Simulation summary

[ωB97M-V/C-PCM//B3LYP-D4] Si–N bond cleavage in Si(NHSiH3)(NH2)2-NHSiH3 (silicon nitride cluster model) via acid hydrolysis with aqueous H3O⁺, associative attack at 1 molar etchant, with 3 more water molecules included explicitly (remark: this method missed its lab check): free energy of the pre-reaction complex with respect to the isolated reactants at 25 °C = -18.0 kJ/mol, first transition-state free energy referenced to the reactants at infinite separation (silicon–oxygen bond formation, 25 °C) = -2.9 kJ/mol, free-energy difference at 25 °C (first intermediate, an adduct, minus separated reactants) = -13.1 kJ/mol, free energy of the second transition state (3 hydrogen transfers) with respect to the isolated reactants at 25 °C = 6.8 kJ/mol, relative free energy at 25 °C of the adduct formed as the second intermediate, with the sum of the isolated reactants set to zero = -55.4 kJ/mol, Int3 adduct free energy vs. free reactants (25 °C) = 10.5 kJ/mol
[r²SCAN-D4/SMD//B3LYP-D4] the aqueous cleavage of the Si-O bond of Si(OH)2F-OSiH3 (a cluster model of SiO2) by NH3, 3 further explicit waters, etchant at 1 mol/L, associative path (remark: this method missed its lab check): free energy of the pre-reaction complex with respect to the isolated reactants at 25 °C = 1.4 kJ/mol, first transition-state free energy referenced to the reactants at infinite separation (silicon–nitrogen bond formation, 25 °C) = 37.8 kJ/mol, free-energy difference at 25 °C (first intermediate, an adduct, minus separated reactants) = 13.7 kJ/mol, relative free energy of TS2 at 25 °C (Si-O bond formation, separated reactants taken as zero) = 58.5 kJ/mol, relative free energy at 25 °C of the adduct formed as the second intermediate, with the sum of the isolated reactants set to zero = 55.2 kJ/mol, ΔG‡ of TS3 (step with 3 H transfers) with respect to the separated reactants at 25 °C = 78.4 kJ/mol
[ωB97M-V/SMD//B3LYP-D4] the aqueous cleavage of the Ga-O bond of [Ga(OH)3-OSi(OH)3]⁻ (a cluster model of a silicate of Ga) by H2O2 (keeping its O-O bond), 3 further explicit waters, etchant at 1 mol/L, a path on which the metal first binds the new group (remark: this method missed its lab check; includes the metal's uptake of water; the metal may hold too few waters; forms with a further bridge, which can be much lower, were left out): free energy of the pre-reaction complex with respect to the isolated reactants at 25 °C = -0.1 kJ/mol, G(TS1) − G(separated reactants) for Ga–O bond formation with H transfer at 25 °C = 56.4 kJ/mol, ΔG of the first intermediate (bond unbroken, new non-aqua ligand on the metal) vs. separated reactants at 25 °C = 6.8 kJ/mol, free energy of the second transition state (2 hydrogen transfers) with respect to the isolated reactants at 25 °C = 66.8 kJ/mol, free energy of intermediate 2, with the bond unbroken and a new non-aqua ligand on the metal centre, relative to the isolated reactants at 25 °C = 39.2 kJ/mol, ΔG(separated reactants → Ga-O cleavage TS3) at 25 °C = 44.5 kJ/mol
[ωB97M-V/C-PCM//B3LYP-D4] breaking of the Ga-N bond in a cluster model of GaN, Ga(OH)2(H2O)-NH2, on reaction with HBr in the aqueous phase, via initial addition of the incoming ligand to the metal, 1 M etchant as a preformed complex, 3 added explicit waters (remark: this method missed its lab check; includes the metal's uptake of water; the metal may hold too few waters): free energy of the pre-reaction complex with respect to the isolated reactants at 25 °C = -25.0 kJ/mol, first transition-state free energy referenced to the reactants at infinite separation (gallium–bromine bond formation, 25 °C) = -27.1 kJ/mol, ΔG(INT) relative to isolated reactants (bond unbroken, new metal-bound group other than H₂O, T = 25 °C) = -34.1 kJ/mol, Gibbs free energy change ΔG on going from the separated reactants to the second TS (Ga–N scission) at 25 °C = 0.2 kJ/mol, Gibbs energy ΔG of the post-reactive complex relative to the reactants at infinite separation (25 °C) = -46.8 kJ/mol
[PBE0-D3(BJ)/SMD//B3LYP-D4] hydrolytic cleavage of the gallium–oxygen bond of the Ga2O3 model compound Ga(OH)2(H2O)-OGa(OH)2(H2O) facilitated by aqueous NH3, with 3 extra water molecules treated explicitly, 1 mol L⁻¹ etchant, via hydrolysis (remark: this method missed its lab check; includes the metal's uptake of water; the metal may hold too few waters; forms with a further bridge, which can be much lower, were left out): free energy of the pre-reaction complex with respect to the isolated reactants at 25 °C = -31.6 kJ/mol, free energy change from the separate reactants to the Ga-O bond-breaking transition state at 25 °C = 2.1 kJ/mol, Gibbs energy ΔG of the post-reactive complex relative to the reactants at infinite separation (25 °C) = -23.3 kJ/mol
[DLPNO-CCSD(T)/CBS//B3LYP-D4 plus ωB97M-V/SMD solvation] the aqueous oxidation of the Ge-Si bond of Ge(SiH3)(OH)2-SiH3 (a cluster model of SiGe) by H2O2, no further explicit waters, etchant at 1 mol/L, one-step oxidation (remark: this method missed its lab check): free energy of the pre-reaction complex with respect to the isolated reactants at 25 °C = 19.6 kJ/mol, Gibbs energy of the transition state relative to the separated reactants (Ge-O forms, Si-O forms, Ge-Si breaks, O-O breaks and H transfer, 25 °C) = 135.4 kJ/mol, Gibbs energy ΔG of the post-reactive complex relative to the reactants at infinite separation (25 °C) = -456.2 kJ/mol
[ωB97M-V/SMD//B3LYP-D4] phosphorus–oxygen bond rupture in a cluster model of P2O5–SiO2 glass, PO(OH)2-OPO(OH)2, on reaction with HF in aqueous media, associative attack at 1 molar etchant, with 3 more water molecules included explicitly (remark: this method missed its lab check): free energy of the pre-reaction complex with respect to the isolated reactants at 25 °C = -19.3 kJ/mol, G(TS1) − G(separated reactants) for P–F bond formation with H transfer at 25 °C = 60.4 kJ/mol, free-energy difference at 25 °C (first intermediate, an adduct, minus separated reactants) = 34.6 kJ/mol, relative free energy at 25 °C of the adduct formed as the second intermediate, with the sum of the isolated reactants set to zero = 10.3 kJ/mol, Gibbs free energy of TS3 (P-O bond cleavage and H transfer) relative to the separated reactants at 25 °C = 14.2 kJ/mol, Gibbs energy ΔG of the post-reactive complex relative to the reactants at infinite separation (25 °C) = -46.9 kJ/mol
[r²SCAN-D4/SMD//B3LYP-D4] the aqueous cleavage of the Ge-H bond of Ge(GeH3)2F-H (a cluster model of germanium) by HF2⁻, 3 further explicit waters, etchant at 1 mol/L, associative path (remark: this method missed its lab check): free energy of the pre-reaction complex with respect to the isolated reactants at 25 °C = 25.4 kJ/mol, free energy of the adduct intermediate relative to the isolated reactants at 25 °C = 22.0 kJ/mol, ΔG(separated reactants → TS2) for Ge–H bond cleavage with transfer of H at 25 °C = 100.1 kJ/mol, Gibbs energy ΔG of the post-reactive complex relative to the reactants at infinite separation (25 °C) = -7.5 kJ/mol
[ωB97M-V/C-PCM//B3LYP-D4] aqueous cleavage of the Si-H bond of Si(OH)-H on an edge of a ten-atom cage cut from silicon and capped with H, as on a (100) face (a cluster model of silicon) by F⁻, associative attack at 1 molar etchant, with 3 more water molecules included explicitly (remark: this method missed its lab check): free energy of the pre-reaction complex with respect to the isolated reactants at 25 °C = 20.6 kJ/mol, free energy of the adduct intermediate relative to the isolated reactants at 25 °C = 18.8 kJ/mol, Gibbs free energy of TS2 (Si–H cleavage and 2 H transfers) relative to the separated reactants at 25 °C = 80.0 kJ/mol, Gibbs energy ΔG of the post-reactive complex relative to the reactants at infinite separation (25 °C) = -50.3 kJ/mol
[LC-ωPBE-D3(BJ)/SMD//B3LYP-D4] the aqueous oxidation of the Si-Si bond of Si(OH)3-SiH3 (a cluster model of silicon) by HO2⁻, 4 further explicit waters, etchant at 1 mol/L, multistep oxidation (remark: this method missed its lab check): free energy of the pre-reaction complex with respect to the isolated reactants at 25 °C = -15.1 kJ/mol, first transition-state free energy referenced to the reactants at infinite separation (silicon–oxygen bond formation, 25 °C) = 30.2 kJ/mol, free energy of the adduct intermediate relative to the isolated reactants at 25 °C = 6.5 kJ/mol, ΔG(TS2) vs. separated reactants (Si–O formation, Si–Si and O–O scission, H transfer, 25 °C) = 54.7 kJ/mol, Gibbs energy ΔG of the post-reactive complex relative to the reactants at infinite separation (25 °C) = -557.2 kJ/mol
[ωB97M-V/C-PCM//B3LYP-D4] the aqueous cleavage of the Si-O bond of Si(OH)3-OSi(OH)3 (a cluster model of SiO2) by H3PO4 with H3O⁺, 3 further explicit waters, etchant at 1 mol/L, its parts already together, associative path (remark: this method missed its lab check): free energy of the pre-reaction complex with respect to the isolated reactants at 25 °C = 28.3 kJ/mol, G(TS1) − G(separated reactants) for Si–O bond formation with H transfer at 25 °C = 65.2 kJ/mol, free energy of the adduct intermediate relative to the isolated reactants at 25 °C = 26.2 kJ/mol, Gibbs free energy of TS2 (Si–O bond cleavage with 2 H transfers) relative to the separated reactants at 25 °C = 61.7 kJ/mol, Gibbs energy ΔG of the post-reactive complex relative to the reactants at infinite separation (25 °C) = 28.6 kJ/mol
[PBE0-D3(BJ)/SMD//B3LYP-D4] Ge–Si bond oxidation by peracetic acid in water (Ge(SiH3)2(OH)–SiH3 cluster model of SiGe), reactants plus 3 explicit H2O, etchant conc. 1 M, multistep oxidative route (remark: this method missed its lab check): free energy of the pre-reaction complex with respect to the isolated reactants at 25 °C = 13.9 kJ/mol, relative Gibbs energy of the intermediate (bond unbroken, 25 °C, separated reactants = 0) = 50.8 kJ/mol, Gibbs energy of the second transition state relative to the separated reactants (Ge-O forms, Ge-Si breaks and O-O breaks, 25 °C) = 59.2 kJ/mol, Gibbs energy ΔG of the post-reactive complex relative to the reactants at infinite separation (25 °C) = -408.2 kJ/mol
[ωB97M-V/C-PCM//B3LYP-D4] Si–F bond-breaking reaction of Si(OH)2F-F with water in the aqueous phase, neat H₂O, associative path, 3 added explicit H₂O (remark: this method missed its lab check): free energy of the pre-reaction complex with respect to the isolated reactants at 25 °C = 7.4 kJ/mol, first transition-state free energy referenced to the reactants at infinite separation (silicon–oxygen bond formation, 25 °C) = 27.1 kJ/mol, free-energy difference at 25 °C (first intermediate, an adduct, minus separated reactants) = 18.3 kJ/mol, G(TS2) − G(separated reactants) for H transfer at 25 °C = 35.5 kJ/mol, relative free energy at 25 °C of the adduct formed as the second intermediate, with the sum of the isolated reactants set to zero = 37.4 kJ/mol, relative Gibbs energy of transition state 3 (Si-F cleavage and 2 H transfers, separated reactants = 0, 25 °C) = 55.6 kJ/mol
[ωB97M-V/SMD//B3LYP-D4] the aqueous cleavage of the Si-C bond of Si(OH)2F-CH3 (a cluster model of a low-k organosilicate) by HF2⁻, 3 further explicit waters, etchant at 1 mol/L, direct path with no adduct (remark: this method missed its lab check): free energy of the pre-reaction complex with respect to the isolated reactants at 25 °C = 9.8 kJ/mol, Gibbs energy of the transition state relative to the separated reactants (Si-F forms, Si-C breaks and H transfer, 25 °C) = 142.7 kJ/mol, Gibbs energy ΔG of the post-reactive complex relative to the reactants at infinite separation (25 °C) = -101.1 kJ/mol
[r²SCAN-D4/SMD//B3LYP-D4] aqueous cleavage of the Si-O bond of Si(CH2NH2)(OH)2-OSiH3 (a cluster model of a low-k film or a silane's monolayer) by HF with H3O⁺, 3 additional explicit water molecules, 1 M preassociated etchant, associative pathway (remark: this method missed its lab check): free energy of the pre-reaction complex with respect to the isolated reactants at 25 °C = -69.2 kJ/mol, first transition-state free energy referenced to the reactants at infinite separation (silicon–fluorine bond formation, 25 °C) = -43.9 kJ/mol, free-energy difference at 25 °C (first intermediate, an adduct, minus separated reactants) = -60.6 kJ/mol, relative free energy at 25 °C of the adduct formed as the second intermediate, with the sum of the isolated reactants set to zero = -50.6 kJ/mol, ΔG(separated reactants → Si-O cleavage TS3) at 25 °C = -48.7 kJ/mol, Gibbs energy ΔG of the post-reactive complex relative to the reactants at infinite separation (25 °C) = -74.7 kJ/mol
[DLPNO-CCSD(T)/CBS//B3LYP-D4 plus ωB97M-V/SMD solvation] the aqueous cleavage of the Si-Si bond of SiH(OH)-SiH2 in the ring SiH(OH)(SiH2)3 (a cluster model of amorphous silicon) by F⁻, 3 further explicit waters, etchant at 1 mol/L, associative path (remark: this method missed its lab check): free energy of the pre-reaction complex with respect to the isolated reactants at 25 °C = 21.3 kJ/mol, first transition-state free energy referenced to the reactants at infinite separation (silicon–fluorine bond formation, 25 °C) = 41.9 kJ/mol, free-energy difference at 25 °C (first intermediate, an adduct, minus separated reactants) = 21.6 kJ/mol, ΔG of the second intermediate vs. separated reactants (bond broken, new group bound to the center, 25 °C) = -3.6 kJ/mol, Gibbs free energy change at 25 °C from the isolated reactants to the third transition state (transfer of hydrogen) = 8.4 kJ/mol, Gibbs energy ΔG of the post-reactive complex relative to the reactants at infinite separation (25 °C) = -103.2 kJ/mol